Computed values

Formula & Space group & System & Theory & Remark & Largest local magnetic moment (spin contribution) [μ_B] \\
\hline
Ca2Cr2O5 & Pbam & - & DFT-LDA & not the ground state & 2.607 \\
Pb$_{2}$ZrRuO$_{6}$ & R3m & at 8 GPa & HSE & - & 1.154 \\